Computed values

K5V3F20 in P-1 by HSE → computed least direct gap 3.69 eV
TlPaO4 in No. 15 by r²SCAN → formation energy -2.55 eV per atom
SrCu2SiAs in No. 107 by r²SCAN → volume 17.9 Å³ per atom
YNiSi in P-6m2, wavelength: 633, thickness: 10 by PBEsol, from the optical spectrum → plasma energy of the free electrons 4.94 eV
CeNbO4 in C2/c by r²SCAN → density 6.03 g/cm³, energy above competing phases -74 meV/atom, cohesive energy 7.01 eV/atom
NiCuSn2 in No. 194, non-spin-polarized by r²SCAN → volume 18.4 Å³ per atom
LiTa2N3 in Immm by r²SCAN → computed band gap 0.00 eV
Cu3Au-type NaPb3 by r²SCAN → resistivity at 300 K of a square wire 8 nm wide in r2SCAN 38.5 μΩ cm
LaAlGeH in No. 129 by phonons alone in PBEsol, at 300 K → mean free path of electrons at 300 K 6.7 nm
Zr6P2O in No. 12 by r2SCAN+rVV10 → volume 17.6 Å³ per atom
ReAlSi in No. 129 by evGW0 from PBE → least direct gap by evGW0 1.45 eV
Hf4GaAlC2 in No. 187 by r²SCAN → resistivity at 300 K 18.3 μΩ cm
stannic sulfide in No. 166, temperature: 600, doping: 20 by a relaxation time of 10 fs in r2SCAN with spin-orbit coupling → peak power factor with electrons at 600 K for 10 fs 25.6 μW/(cm K²), peak power factor with holes at 600 K for 10 fs 109.1 μW/(cm K²)
CaInCl3 in No. 148 by HSE → computed least direct gap 4.47 eV
SrPd2Al2 in P4/nmm by r²SCAN → share of sunlight that a flat surface absorbs 26 %, plasmonic quality −ε1/ε2 at 633 nm 1.03, reflectance at 633 nm 69 %, transmittance of daylight through a film 10 nm thick 40 %, contrast of the reflectance between polarisations at 633 nm 11 points
SrAu2Si2 in No. 139 by GGA-PBEsol → formation energy -0.47 eV per atom